Simulation summary

Br2SSn2 in R-3m was studied in BEEF-vdW, where its C13 equals 10.06 GPa, its C33 equals 21.16 GPa, its C44 equals 4.73 GPa and its VRH Poisson's ratio equals 0.304. CoFeGa2Ir2Zr2 in P-4m2 was studied in DFT-PBEsol, where its C13 equals 176.5 GPa, its C33 equals 261.3 GPa, its C44 equals 94.16 GPa, its largest on-site spin moment equals 0.994 μ_B, its VRH Poisson's ratio equals 0.348 and its longitudinal wave velocity of the polycrystalline aggregate equals 5.044 km/s. Within DFT-r2SCAN, TaCoNi2 in P4/mmm is found to have a C13 of 181.2 GPa, a C33 of 390.4 GPa, a C44 of 149.4 GPa, a VRH Poisson's ratio of 0.286, a longitudinal wave velocity of the polycrystalline aggregate of 5.798 km/s and a transverse sound velocity v_t of the polycrystalline aggregate of 3.176 km/s. Co6NbSc4Ta in I4/mmm was studied in DFT-r2SCAN, where its C13 equals 71.87 GPa, its C33 equals 232.2 GPa, its C44 equals 71.90 GPa, its largest on-site spin moment equals 1.332 μ_B, its VRH Poisson's ratio equals 0.262 and its longitudinal wave velocity of the polycrystalline aggregate equals 5.536 km/s. AlCuIr2 in P4/mmm was studied in vdW-DF-C09, where its C13 equals 209.8 GPa, its C33 equals 360.1 GPa, its C44 equals 164.9 GPa, its VRH Poisson's ratio equals 0.309, its longitudinal wave velocity of the polycrystalline aggregate equals 5.236 km/s and its transverse sound velocity v_t of the polycrystalline aggregate equals 2.751 km/s. Within DFT (LDA), PRbZn in P-6m2 is found to have a C13 of 11.73 GPa, a C33 of 63.85 GPa, a C44 of 18.01 GPa, a VRH Poisson's ratio of 0.229, a longitudinal wave velocity of the polycrystalline aggregate of 4.506 km/s and a transverse sound velocity v_t of the polycrystalline aggregate of 2.671 km/s. Within DFT-PBEsol, Co7Pb in I4/mmm is found to have a C13 of 156.0 GPa, a C33 of 228.0 GPa, a C44 of 86.57 GPa, a largest on-site spin moment of 1.645 μ_B, a VRH Poisson's ratio of 0.334 and a longitudinal wave velocity of the polycrystalline aggregate of 5.014 km/s. TiCr2AlC2 (chromium titanium aluminum carbide) in P6_3/mmc was studied in DFT-r2SCAN, where its C13 equals 75.33 GPa, its C33 equals 329.0 GPa, its C44 equals 113.5 GPa, its largest on-site spin moment equals 1.802 μ_B, its VRH Poisson's ratio equals 0.199 and its longitudinal wave velocity of the polycrystalline aggregate equals 7.915 km/s. Ge2Hf2NiPt in R3m (in the Ti2PtNiGe2 lattice) was studied in DFT-r2SCAN, where its C13 equals 167.9 GPa, its C33 equals 382.8 GPa, its C44 equals 93.78 GPa, its VRH Poisson's ratio equals 0.326, its longitudinal wave velocity of the polycrystalline aggregate equals 5.302 km/s and its transverse sound velocity v_t of the polycrystalline aggregate equals 2.696 km/s. AlCo5 in P-62m was studied in DFT-PBEsol, where its C13 equals 119.4 GPa, its C33 equals 391.6 GPa, its C44 equals 73.08 GPa, its largest on-site spin moment equals 1.383 μ_B, its magnetocrystalline anisotropy energy (positive for an easy axis) equals 0.002 meV per atom and its K_MCA (> 0 for an easy axis) equals 0.034 MJ/m³. FeIn3Rh2 in P4/mmm was studied in DFT-r2SCAN (remark: not the ground state), where its C13 equals 114.1 GPa, its C33 equals 169.4 GPa, its C44 equals 76.05 GPa, its largest on-site spin moment equals 2.708 μ_B and its VRH Poisson's ratio equals 0.361. Within DFT-PBEsol, CdO6Sc2Sn in R3 is found to have a C13 of 111.3 GPa, a C33 of 220.2 GPa, a C44 of 60.51 GPa, a VRH Poisson's ratio of 0.331, a longitudinal wave velocity of the polycrystalline aggregate of 6.675 km/s and a transverse sound velocity v_t of the polycrystalline aggregate of 3.353 km/s. Ca3BeN2O in P4/mmm was studied in DFT-PBEsol, where its C13 equals 48.67 GPa, its C33 equals 225.1 GPa, its C44 equals 27.28 GPa, its VRH Poisson's ratio equals 0.283, its longitudinal wave velocity of the polycrystalline aggregate equals 7.485 km/s and its transverse sound velocity v_t of the polycrystalline aggregate equals 4.118 km/s. AlCo3Sc2 in P6_3/mmc (in the Sc2Co3In lattice) was studied in DFT-r2SCAN, where its C13 equals 38.91 GPa, its C33 equals 118.3 GPa, its C44 equals 11.26 GPa, its largest on-site spin moment equals 1.788 μ_B and its VRH Poisson's ratio equals 0.329. Within r2SCAN+D3(BJ), BrHSeZr in R3m is found to have a C13 of 8.05 GPa, a C33 of 42.75 GPa, a C44 of 9.19 GPa and a VRH Poisson's ratio of 0.247. Within DFT-PBEsol, NiRuW2 in P4/mmm is found to have a C13 of 228.1 GPa, a C33 of 466.4 GPa, a C44 of 181.3 GPa and a VRH Poisson's ratio of 0.309. Sc2Se2Te in R3m was studied in rVV10, where its C13 equals 15.17 GPa, its C33 equals 49.91 GPa, its C44 equals 12.05 GPa and its VRH Poisson's ratio equals 0.258. Within DFT-PBEsol, Al2As3In4P3 in P3m1 (in the In4Ga2P3As3 lattice) is found to have a C13 of 36.89 GPa, a C33 of 126.5 GPa, a C44 of 28.05 GPa, a VRH Poisson's ratio of 0.288, a longitudinal wave velocity of the polycrystalline aggregate of 4.877 km/s and a transverse sound velocity v_t of the polycrystalline aggregate of 2.659 km/s. Within DFT-PBEsol, Mn5Rh in P4/mmm is found to have a C13 of 160.6 GPa, a C33 of 245.8 GPa, a C44 of 126.3 GPa, a largest on-site spin moment of 2.729 μ_B, a VRH Poisson's ratio of 0.327 and a longitudinal wave velocity of the polycrystalline aggregate of 5.686 km/s.